crystal & case & theory & remark & result \\
\hline
clean (100)-oriented TiN surface & surface Ti atom (bonded to 5 N, and to Cl of the adsorbate; 0.1 Å above the adsorbate-free surface's top heavy atom) beside the adsorbed product of the step TaCl5 → TaCl4* + Cl*, coverage 0.86 per nm² & r²SCAN ΔSCF on r²SCAN+rVV10 geometries & its lab check passed, but had no case like this; its calibration, in a metal, may not carry over; the product may have lower forms & BE(Ti 2p3/2) relative to the Fermi edge with single-line experimental calibration 455.27 eV \\
hydroxylated anatase TiO2(001), with 4.7 terminal OH per nm² & surface Ti atom (bonded to 6 O; 1.5 Å below the adsorbate-free surface's top heavy atom) beside intact adsorbed trisilylamine, coverage 0.78 per nm² & r²SCAN ΔSCF on r²SCAN+rVV10 geometries & its lab check passed, but had no case like this; the real surface's full reconstruction is left out; its calibration, in a metal, may not carry over; less sure, as electrons probably drifted into a level that the hole pulls down; less sure for a transition metal in a compound & Ti 2p3/2 core-level binding energy (CLBE, from the surface's pre-adsorption vacuum level, aligned to one measured peak) 463.31 eV \\